First-principles data

When Sc₂MgGeO₆ [R3] is calculated with CAM-B3LYP, the computed width of the largest electronic gap close to EF is 9.511 eV and the computed gap between the highest occupied and lowest unoccupied levels is 9.511 eV.

When the neutral point defect Bᵢ in SnY₂CaN [P4/mmm] (30-atom supercell) is calculated with LDA, the average DOS within approximately ±0.4 eV of the Fermi level is 0.345 states/eV per atom.

We ran r²SCAN on a (001) slab of NbHf₂C₃ [I4/mmm] (d_slab = 20.4 Å) and found that its mean nearest-neighbor separation is 2.239 angstrom, its geometric slab thickness excluding atomic radii is 18.22 angstrom and its shortest interatomic distance d_min is 2.175 angstrom.

We ran HSE12s on a (110) film of Pd2AuBi (about 9 Å thick, with Pt for the outermost Au) and found that its computed band gap is 0.00 eV.

We ran DD-RSH-CAM on the point defect N_O (site 3 of 4) in ZrSrGe₂O₇ [C2] (1 in every 21 substituted) and found that its computed width of the largest electronic gap close to EF is 4.936 eV, its computed gap between the highest occupied and lowest unoccupied levels is 4.936 eV, its total spin magnetic moment of the cell is 1 μB and its maximum spin magnetic moment on a single atom is 0.617 μB.

When the (100) surface of Nb3Ru4Cu [I4/mmm] (8.8 Å film) is calculated with PBEsol, the surface energy per unit area is 2.57 J m⁻².

When the neutral point defect V_Zn (next to 3 S and 1 Se) in Zn₃Cd₂S₂Se₃ [Cm] (30-atom supercell) is calculated with r²SCAN, the average outward displacement of the defect's nearest neighbors is 0.102 angstrom and the maximum host-atom displacement is 0.186 angstrom.

We ran HSE06 on a (112̄0) slab of Ti₄SbN₂S [P6̄m2] (d_slab = 6.4 Å) (remark: doubtful: it includes the strain energy of another functional's geometry) and found that its surface energy per unit area is 1.55 J m⁻².

We ran HSE06 on a (001) slab of Cu₂LiKBr₄ [I222] (d_slab = 8.3 Å) and found that its computed band gap is 3.85 eV.

We ran r²SCAN on Nb₃TaHf₄N₄ [I4mm] and found that its average DOS within approximately ±0.4 eV of the Fermi level is 0.461 states/eV per atom and its mixing enthalpy with respect to P4/nmm HfNbN and P4/nmm HfTaN is 0.701 meV/atom.

When the point defect Ge_Si (site 5 of 5) in NiCo₂HfSi₅ [P3m1] (1 in every 20 substituted) is calculated with PBEsol, the average DOS within approximately ±0.4 eV of the Fermi level is 0.382 states/eV per atom.

We ran r²SCAN+SOC on a neutral Ir-on-Sn antisite in Sr3Ir4Sn4 [I-42m] (33-atom cell, from the pure elements) (remark: doubtful: it includes the strain energy of another functional's geometry) and found that its formation energy E_f is 1.33 eV.

We ran MVS on Sc₆Se₂S₃ [C2/m] and found that its average DOS within approximately ±0.4 eV of the Fermi level is 0.498 states/eV per atom.

When the point defect Sn_Bi in La₂AsBi [R3̄m] (1 in every 7 substituted) is calculated with r²SCAN, the average DOS within approximately ±0.4 eV of the Fermi level is 0.310 states/eV per atom.

We ran SOGGA on the (110) surface of HfRhCuZn [F-43m] (10.9 Å film) and found that its workfunction is 4.23 eV.

In the lab, La2O3 (P-3m1) shows a band gap of 5.4 eV. When A-lanthanum oxide is calculated with DSH, the computed width of the largest electronic gap close to EF is 6.457 eV and the computed gap between the highest occupied and lowest unoccupied levels is 6.457 eV.

We ran vdW-DF on the (11-20) surface of BaNi2Ge [R-3m] (4.1 Å film) (remark: doubtful) and found that its average DOS within approximately ±0.2 eV of the Fermi level is 0.516 states/eV per atom.

We ran HSE06 on a (010) slab of Ru₂Ag₃LiO₆ [C2/m] (d_slab = 8.9 Å) and found that its magnetic moment is 0.20 μ_B/atom.

We ran v2-sregTM on YZr3N4 [Pm-3m] and found that its average DOS within approximately ±0.4 eV of the Fermi level is 0.298 states/eV per atom.

Measurements on undoped Ga2O3 (α, corundum, R-3c) find a band gap of 5.1 eV. We ran HSEsol on the point defect Au_Ga in α-gallium oxide (dopant: Au, 6.25%) and found that its computed width of the largest electronic gap close to EF is 2.378 eV, its computed gap between the highest occupied and lowest unoccupied levels is 2.378 eV, its total spin magnetic moment of the cell is 2 μB and its maximum spin magnetic moment on a single atom is 0.956 μB.

We ran PET-OMat-S (machine-learned potential) on the point defect Sc_Zr in Zn₉Zr₂Y [C2/m] (1 in every 6 substituted) and found that its energy of substitution is -0.07 eV.

We ran MACE-MPA-0 (machine-learned potential) on CuCo₂Zr₃ [P4/mmm] and found that its elastic modulus C44 is 23.08 GPa, its Hill-averaged Poisson ratio is 0.394, its longitudinal wave velocity of the polycrystalline aggregate is 4.546 km s⁻¹, its aggregate shear-wave velocity VS is 1.902 km s⁻¹ and its Debye temperature from elastic wave velocities is 250.6 K.

We ran PBEsol on CoTiSi [P4/nmm] and found that its average DOS within approximately ±0.4 eV of the Fermi level is 0.741 states/eV per atom.

We ran vdW-DF3-opt1 on W₂Ti₂C₃ [R3m] and found that its average DOS within approximately ±0.4 eV of the Fermi level is 0.453 states/eV per atom.